First-principles data

r2SCAN+U+rVV10 gives AuVI₆ (space group C2/m) an Au 5d partial density of states at the Fermi level per eV per Au atom of 0.39, a V 3d partial density of states at the Fermi level per eV per V atom of 0.40 and an I 5p partial density of states at the Fermi level per eV per I atom of 0.43.
r2SCAN shifted to the HSE06 gap gives Eu₂GeO₄(CO₃) (space group P1̄) a threshold energy for direct absorption of 1 per micrometer of 2.81 eV, a calculated optical absorption onset relative to Eg of 0.05 eV, a threshold energy for direct absorption of 10 per micrometer of 2.87 eV, a linear absorption coefficient (direct transitions, 589 nm) of 0.00 per μm and an ideal solar cell efficiency η (thickness L = 0.5 μm, direct absorption) of 6.9 %.
r2SCAN meta-GGA gives SrYS₂ (space group P4/mmm) a reflectance at a wavelength of 450 nm of 4 %, a reflectance at a wavelength of 550 nm of 11 %, a reflectance at a wavelength of 633 nm of 41 % and a reflectance at a wavelength of 650 nm of 46 %.
r2SCAN meta-GGA predicts that La₃YPd₁₂ (space group P4/mmm) has a CIELAB lightness of 77, an a* value of -1, a b* of -1 and a CIELAB chroma of 1.
r2SCAN meta-GGA predicts that BaPd₂AsP (space group I4/mmm) has a number of electrons in occupied 5p states per Ba atom of 6.0, a centroid of the occupied Ba 5p PDOS (EF = 0) of -13.17 eV, a number of electrons in occupied 4d states per Pd atom of 9.3, a centroid of the occupied Pd 4d PDOS (EF = 0) of -3.19 eV, a number of electrons in occupied 4s states per As atom of 1.7 and a centroid of the occupied As 4s PDOS (EF = 0) of -11.04 eV.
r2SCAN+U predicts that Ba₂PuO₂(AsO₄)₂ (space group C2/m) has a mean net atomic charge of Ba from Bader analysis of 1.70 e, a mean net atomic charge of Pu from Bader analysis of 2.76 e, a mean net atomic charge of As from Bader analysis of 2.78 e and a mean net atomic charge of O from Bader analysis of -1.17 e.
r2SCAN+rVV10 gives Cs2HgBr2F2 (space group I4/mmm) an effective mass of electrons in the (001) plane of 0.74 m_e and an effective mass of electrons along the crystallographic c axis of 0.31 m_e.
r2SCAN meta-GGA predicts that HfZr₃ (space group Pmm2) has an ωp of 3.88 eV, a vF,rms of 4.43 ×10⁵ m/s, a ρ0 × λ of 15.5 ×10⁻¹⁶ Ω m², a minimum plasma energy ħω_p of 3.84 eV, a max. plasma freq. of 3.90 eV and a resistivity–mean free path product along the best axis of 13.7 ×10⁻¹⁶ Ω m².
r2SCAN meta-GGA predicts that Cu₁₄ZnAl (space group Amm2) has an ωp of 7.31 eV, a vF,rms of 8.98 ×10⁵ m/s, a ρ0 × λ of 8.89 ×10⁻¹⁶ Ω m², a minimum plasma energy ħω_p of 7.26 eV, a max. plasma freq. of 7.38 eV and a resistivity–mean free path product along the best axis of 8.64 ×10⁻¹⁶ Ω m².
r2SCAN meta-GGA gives Li₂V₂Se₃S (space group P3m1) an electric field gradient (EFG) Vzz at sulfur nuclei of -2.89 ×10²¹ V/m², a η of the EFG at S of 0.30, a S quadrupolar coupling constant CQ (absolute value) of 4.86 MHz and a highest ν_NQR(S) of 2.46 MHz.
r2SCAN meta-GGA gives Ca₃Zn₃Ga (space group C2/m) a stiffness matrix element C44 of 29.6 GPa, a stiffness matrix element C55 of 18.1 GPa, a stiffness matrix element C66 of 26.7 GPa, a stiffness matrix element C15 of 0.3 GPa, a stiffness matrix element C25 of 3.4 GPa and a stiffness matrix element C35 of 0.3 GPa.
r2SCAN meta-GGA gives K₂VOF₅ (space group Cm) a hull distance of 45 meV atom⁻¹, an E_coh per atom of 4.51 eV per atom and a density ρ of 2.70 g/cc.
r2SCAN meta-GGA gives HfMoCr (space group Imma) a ΔHf of -0.03 eV per atom.
r2SCAN meta-GGA predicts that Sc8Ni2Rh (space group C2/m) has a mean Sc Bader volume of 13.8 Å^3, a mean Ni Bader volume of 33.0 Å^3 and a mean Rh Bader volume of 40.4 Å^3.
r2SCAN meta-GGA gives Nb₈Al (space group Fmmm) an interband ε2 at 0.5 eV of 188, an interband ε2 at 0.75 eV of 114, an interband ε2 at 1 eV of 75, an interband ε2 at 1.25 eV of 51, an interband ε2 at 1.5 eV of 34 and an interband ε2 at 2 eV of 21.
r2SCAN meta-GGA predicts that La₄ZnGa₂ (space group R3̄m) has a number of electrons in occupied 4s states per Ga atom of 1.2, a centroid of the occupied Ga 4s PDOS (EF = 0) of -5.79 eV, a number of electrons in occupied 4p states per Ga atom of 2.2 and a centroid of the occupied Ga 4p PDOS (EF = 0) of -1.21 eV.
r2SCAN+rVV10 shifted to the HSE06 gap predicts that Rb₂PbCl₆ (space group Fm3̄m) has a linear absorption coefficient (direct transitions, 589 nm) of 0.00 per μm and an ideal solar cell efficiency η (thickness L = 0.5 μm, direct absorption) of 7.3 %.
r2SCAN+rVV10 predicts that V₂SeS₃ (space group Pm) has a mean net atomic charge of V from Bader analysis of 1.53 e, a mean net atomic charge of Se from Bader analysis of -0.60 e and a mean net atomic charge of S from Bader analysis of -0.82 e.
r2SCAN+U gives FeGa₂TeO₈ (space group Cmmm) a ΔHf of -1.60 eV per atom.
r2SCAN meta-GGA predicts that LaCu₈Zn₄ (space group I4/mmm) has a CIELAB lightness of 85, an a* value of 5, a b* of 7 and a CIELAB chroma of 9.
r2SCAN+U gives SrCo₃O(PO₄)₃ (space group P2₁/m) a cell volume per atom of 11.9 Å³ per atom.
r2SCAN meta-GGA gives TaCoZn2 (space group P4mm) a mean Ta Bader volume of 15.5 Å^3, a mean Co Bader volume of 13.1 Å^3 and a mean Zn Bader volume of 13.8 Å^3.
r2SCAN meta-GGA gives SrCa₂Ag₉ (space group R3̄m) a product of resistivity and electron mean free path along the least favourable axis of 20.0 ×10⁻¹⁶ Ω m².
r2SCAN meta-GGA gives Hf₆NiRh₅ (space group Immm) a mean Hf Bader volume of 13.5 Å^3, a mean Ni Bader volume of 17.4 Å^3 and a mean Rh Bader volume of 21.2 Å^3.
r2SCAN meta-GGA predicts that La₂PdAl₇ (space group P4̄m2) has a number of electrons in occupied 3p states per Al atom of 2.1 and a centroid of the occupied Al 3p PDOS (EF = 0) of -3.12 eV.
r2SCAN meta-GGA gives AmP₃O₉ (space group C222₁) a magnitude of ms(Am) with SOC of 5.28 Bohr magnetons.
r2SCAN meta-GGA predicts that CaAuScS₃ (space group Cmcm) (remark: elastically unstable) has a density ρ of 4.70 g/cc.
r2SCAN+U predicts that Cu₅SnO₄(BO₃)₂ (space group P2₁/c) has a ΔHf of -1.51 eV per atom.
r2SCAN+rVV10 predicts that Na₃ScSb₂Te₆ (space group C2/m) has a dNN(Sc–Te) of 2.95 Å, a dNN(Sb–Te) of 3.06 Å and a dNN(Na–Te) of 3.19 Å.
r2SCAN meta-GGA predicts that MgPtGa (space group P-62m) has a dNN(Pt–Ga) of 2.56 Å and a dNN(Mg–Pt) of 2.76 Å.
r2SCAN meta-GGA predicts that Ho₅In₃ (space group P6₃/mcm) has an energy width ΔE of the hyperbolic window of 0.00 eV and an avg. Im ε_inter for λ from 800 to 2500 nm of 29.
r2SCAN meta-GGA predicts that Ba₂AgZn₃Ge₄ (space group P4̄m2) has a cell volume per atom of 22.0 Å³ per atom.